Calculated properties

PtSi2Ti [Cmcm]
functional: MS-PBEl
density of states within about 0.4 eV of the Fermi level: 0.323 states/eV per atom

Al3AsGa3N3P2 [Pm], 1 + 1 superlattice
functional: SevenNet-0 (machine-learned potential)
shear modulus (Hill average): 33.49 GPa
Young's modulus (Hill average): 88.53 GPa
highest zone-centre vibration of the computed cell: 556.7 cm⁻¹
Poisson's ratio (Hill average): 0.322
Vickers hardness (empirical estimate): 5.057 GPa
longitudinal speed of sound in a polycrystal: 5.601 km/s